DFT results

Q: What does r2SCAN+D3(BJ) give for the (110) surface of ZrRhCuIn (F-43m) (6.8 Å film)?
A: The density of states within about 0.2 eV of the Fermi level is 0.622 states/eV per atom.

Task: estimate the PBEsol result for the (010) facet of ScAg2Zn (Cmcm) (film 10.2 angstroms in thickness).
Answer: density of states within about 0.2 eV of the Fermi level 0.507 states/eV per atom